DFT results

Within HSE06-D3(BJ)//r2SCAN+rVV10, MoCl5 adsorbed on a full inhibitor layer of benzotriazole (bound by benzotriazole + OH* → C6H4N3* + H2O; 2.1 per nm²) on a-SiO2 slab with 4.1 surface OH per nm² (lateral cell area: 1.45 nm²) (remark: not checked against measurements; one patch of a glass that a learned potential made; the slab has a lower form) is found to have an energy of molecular adsorption, with negative values meaning bound of -1.04 eV.